DFT results

A neutral Ti-on-Hf antisite in Hf3Ti4TaN8 (space group R-3m) (32-atom cell, from the pure elements) was studied in PET-OMat-S (machine-learned potential), where its E_form equals 0.00 eV. Within r2SCAN meta-GGA, intermetallic FeCoNi3 (space group Cmcm, #63) is found to have a lattice parameter along the a axis of 3.565 Å, a cell parameter along the b axis of 17.34 Å, a lattice constant c of 3.499 Å, a density of 8.930 g/cm^3, a mean NN distance of 2.458 Å and a shortest nearest-neighbor distance of 2.445 Å. A neutral Si interstitial in La2Rh3GaSi4 (space group P-4m2) (30-atom cell, from the pure elements) was studied in r2SCAN meta-GGA, where its E_form equals 1.49 eV. Within mBJ, P substituting for S (6-fold site) in Mg6ZrS8 (space group I4/mmm) (1 in 16) (remark: doubtful) is found to have a net μ_spin per cell of 0.334 Bohr magnetons and a largest single-site spin moment (m_max) of 0.136 Bohr magnetons. CdMg3Zn2O6 (space group Cm) was studied in DFT (PBEsol), where its mixing enthalpy with respect to Cm CdZn5O6 and Cm CdMg5O6 equals -5.687 meV per atom. an AlGeP(11-20) slab (space group P3m1, #156) (5.9 Å thick film) was studied in r2SCAN meta-GGA, where its electron work function equals 5.18 eV. Within r2SCAN meta-GGA, BaH2O7Br2 (space group C2/c) is found to have a lattice parameter along the a axis of 12.88 Å, a cell parameter along the b axis of 7.941 Å, a lattice constant c of 9.061 Å and a ∠(a, c) of the conventional cell of 131.7 °. Within r2SCAN meta-GGA, the (100) surface of IrF4 (space group Fdd2) (11.7 Å film) is found to have a surface energy of 0.66 J/m2. Within HSE06 hybrid DFT, an intermetallic Ca2LaZn2Ga2(11-20) slab (space group R-3m, #166) (6.6 Å thick film) is found to have an electron work function of 3.51 eV. an intermetallic Mg3Y3IrZn2(10-10) slab (space group P-62m, #189) (6.2 Å thick film) was studied in DFT (PBEsol), where its electron work function equals 3.08 eV. The (11-20) face of hafnium oxide Hf3O (space group P6_322, #182) (11.0 Å thick film) was studied in HSE06 hybrid DFT (remark: doubtful: it includes the strain energy of another functional's geometry), where its surface energy equals 2.63 J/m2. an intermetallic VW3(1 1 0) slab (space group Fm-3m, #225) (6.6 Å thick film) was studied in r2SCAN meta-GGA, where its electron work function equals 4.86 eV.